Computed values

crystal	symmetry	system	method	remark	result
ordered GeS0.5Te0.5	Cc	-	DFT-HSE06	-	calculated largest eigenvalue gap in the neighborhood of the Fermi level 0.669 eV; calculated ε(lowest unoccupied) − ε(highest occupied) 0.669 eV
Sr2Ir3AgSn4	P-4m2	neutral Ir-on-Sn antisite (site 2 of 3), 30-atom cell	DFT-PBEsol	-	D(E) averaged from about 0.4 eV below to about 0.4 eV above EF 0.662 states/eV per atom
ThOPo	P4/nmm	nanosheet, 1-layer-thick film	rVV10	-	energy of cleavage 0.5 J m⁻²
MgAgSb	I-4c2	Ge substituting for Sb, 1 in 8	DFT-r2SCAN	-	D(E) averaged from about 0.4 eV below to about 0.4 eV above EF 0.194 states/eV per atom
SrUO4	R-3m	(11-20) surface, 3.9 Å film	MVS	-	CBM depth below vacuum 2.8 eV
HfSn3S5Se3	Pm	-	rVV10	-	calculated largest eigenvalue gap in the neighborhood of the Fermi level 0.239 eV; calculated ε(lowest unoccupied) − ε(highest occupied) 0.239 eV
Sc4Pt3Ag	R-3m	neutral platinum vacancy (V_Pt) (14-fold site), 32-atom simulation cell, with respect to the elemental phases	r2SCAN+SOC	doubtful: it includes the strain energy of another functional's geometry	E_form 2.8 eV
CoI3	R-3	sheet, 1 layer	TM	doubtful: it includes the strain energy of another functional's geometry	ΔHf -0.4 eV atom⁻¹